According to HSE06 ΔSCF on r2SCAN geometries, a Ga atom (neighbours O at 1.79, 1.84, 1.85 and 1.92 Å; nearest metal In at 3.00 Å) in amorphous In-Ga-Zn oxide (In:Ga:Zn = 4:1:1) (defect-free, quenched sample 2) (remark: not checked against measurements; a learned potential made the glass) has a core-level Ga 2p binding-energy shift (relative to its element's mean in the defect-free film) of -0.16 eV.